| Formula | System | Theory | Average distance from each atom to its closest neighbor [Å] | Shortest B nearest-neighbour distance [Å] | Distance from B to its farthest first-shell neighbor [Å] |
|---|---|---|---|---|---|
| AlB2-type zirconium diboride | +1% biaxial strain in the (10-10) plane, other dimensions held | PBEsol | 2.061 | 1.820 | 1.836 |